Within r2SCAN, SrFeN3 (Cmcm, orthorhombic) is found to have a volume of 14 Å3/atom. Sr3(BO3)2 (C2/m) was studied in r2SCAN, where its electron effective mass m_e* at 8° from the (001) normal equals 0.47 mₑ, its b-axis electron effective mass equals 0.67 mₑ and its electron effective mass at 8° from the a axis equals 0.73 mₑ. Na2LiSb (P6_3/mmc, hexagonal) was studied in r²SCAN+rVV10, where its d_NN(Li–Sb) equals 2.86 Å and its nearest-neighbour spacing d(Na–Na) equals 3.13 Å. Y6RhCu5 (Cmmm, orthorhombic) was studied in r2SCAN, where its calculated band gap E_g equals 0.0 eV. Within r2SCAN, Y2RhB6 (Pbam) is found to have a per-atom electron population of the occupied Y(4d) states of 2.0, an occupied Y 4d band center relative to the Fermi level of -4.00 eV, a per-atom electron population of the occupied Rh(4d) states of 7.9, an occupied Rh 4d band center relative to the Fermi level of -3.94 eV, a per-atom electron population of the occupied B(2p) states of 2.5 and an occupied B 2p band center relative to the Fermi level of -4.43 eV. Within r²SCAN+U, SrLaFeVO6 (P1, triclinic) is found to have a d_NN(V–O) of 1.84 Å, a d_NN(Fe–O) of 1.97 Å, a d_NN(La–O) of 2.41 Å and a d_NN(Sr–O) of 2.49 Å. Within r²SCAN shifted to the HSE06 gap, Na2RhO2F (P-3m1, trigonal) is found to have a n(0) of 2.01, an electronic contribution to the dielectric constant of 4.04, an optical constant n at 589 nm of 2.09, an optical birefringence (λ → ∞) of 0.269, a double refraction for 589 nm light of 0.320 and an Abbe coefficient of 16. TaNb2W3 (P4/mmm, tetragonal) was studied in r2SCAN (remark: metallic, and in good metals electrons carry most of the heat), where its electronic thermal conductivity from the Wiedemann–Franz law at 300 K equals 120 W/m-K, its bulk-to-shear modulus ratio equals 3.32, its longitudinal elastic wave velocity (v_l) equals 4.78 km s⁻¹, its transverse wave speed c_T equals 2.22 km s⁻¹, its mean acoustic wave velocity equals 2.50 km s⁻¹, its Debye temperature (Θ_D) equals 290 K and its κ_ph,min equals 0.78 W/m-K. Within r2SCAN, the 193Ir Mössbauer spectrum of Ta3Nb2Ir (Cmmm, orthorhombic) is found to have a δ(Ir) relative to metallic Ir of 1.18 mm/s. C7H10ClN (Pca2_1, orthorhombic) was studied in r²SCAN+rVV10, where its per-atom electron population of the occupied C(2p) states equals 2.9, its C 2p-band center vs. VBM (occupied states) equals -4.21 eV, its per-atom electron population of the occupied H(1s) states equals 0.6, its H 1s-band center vs. VBM (occupied states) equals -5.64 eV, its per-atom electron population of the occupied N(2p) states equals 3.9 and its N 2p-band center vs. VBM (occupied states) equals -7.68 eV. C14H14FNO2 (P-1) was studied in r²SCAN+rVV10, where its effective hole mass 8° away from the [111] direction equals 5.3 mₑ, its effective hole mass 16° away from the [1−1−1] direction equals 7.0 mₑ and its m*_h (∥ [01−1]) equals 15 mₑ. Within r2SCAN, CaCu2GeS4 (I-42m, tetragonal) is found to have an electron mass m* in the basal (ab) plane of 0.66 mₑ and an electron effective mass along [001] of 0.61 mₑ.